Calculated properties

m-LaNbO₄, species: Si, start: crystal; r²SCAN; −ΔE_rxn with Si(s): 1.26 eV per Si atom; first-step mass gain due to Si uptake: 4.7 %